crystal	space group	system	method	remark	result
low quartz (SiO₂)	-	carbon incorporated on the oxygen sublattice next to a potassium interstitial (C(O)–Kᵢ), net spin 1 μB at charge 0 and 0 μB at charge -1	DD-r²SCAN	such values missed their lab check	Franck–Condon relaxation energy in charge state 0 after a vertical transition from charge state -1 1.24 eV; Huang–Rhys factor on the q = 0 potential energy surface, starting from the q = -1 structure 20; effective phonon energy at charge 0, 0/-1 configuration coordinate 52 meV; Franck–Condon relaxation energy in charge state -1 after a vertical transition from charge state 0 1.25 eV; Huang–Rhys factor on the q = -1 potential energy surface, starting from the q = 0 structure 19; effective phonon energy at charge -1, 0/-1 configuration coordinate 56 meV
HfO₂	Pca2₁, No. 29	carbon incorporated on the oxygen sublattice (C(O)), on the O site with 4 Hf neighbours at a mean 2.18 Å, net spin 0 μB at charge +2 and 1 μB at charge +1, in a metastable form at charge +1	DD-r²SCAN	it has rearranged away from the named sites; such values missed their lab check	Franck–Condon relaxation energy in charge state +2 after a vertical transition from charge state +1 1.23 eV; Huang–Rhys factor on the q = +2 potential energy surface, starting from the q = +1 structure 42; effective phonon energy at charge +2, +2/+1 configuration coordinate 25 meV; Franck–Condon relaxation energy in charge state +1 after a vertical transition from charge state +2 1.17 eV; Huang–Rhys factor on the q = +1 potential energy surface, starting from the q = +2 structure 38; effective phonon energy at charge +1, +2/+1 configuration coordinate 26 meV
Si	-	substitutional boron next to a manganese interstitial (B(Si)–Mnᵢ), net spin 5 μB at charge +1 and 4 μB at charge 0	r2SCAN	such values missed their lab check	Franck–Condon relaxation energy in charge state +1 after a vertical transition from charge state 0 0.07 eV; Huang–Rhys factor on the q = +1 potential energy surface, starting from the q = 0 structure 2.5; effective phonon energy at charge +1, +1/0 configuration coordinate 27 meV; Franck–Condon relaxation energy in charge state 0 after a vertical transition from charge state +1 0.06 eV; Huang–Rhys factor on the q = 0 potential energy surface, starting from the q = +1 structure 2.3; effective phonon energy at charge 0, +1/0 configuration coordinate 27 meV
α-Al2O3	R-3c	interstitial W, net spin 0 μB at charge +6 and 1 μB at charge +5, in a metastable form at charge +5	HISS	the same atoms are lower as another defect; one charge is never the lowest (negative U); an unsure charge correction; such values missed their lab check	Franck–Condon relaxation energy in charge state +6 after a vertical transition from charge state +5 1.23 eV; Huang–Rhys factor on the q = +6 potential energy surface, starting from the q = +5 structure 14; effective phonon energy at charge +6, +6/+5 configuration coordinate 78 meV; Franck–Condon relaxation energy in charge state +5 after a vertical transition from charge state +6 1.25 eV; Huang–Rhys factor on the q = +5 potential energy surface, starting from the q = +6 structure 15; effective phonon energy at charge +5, +6/+5 configuration coordinate 77 meV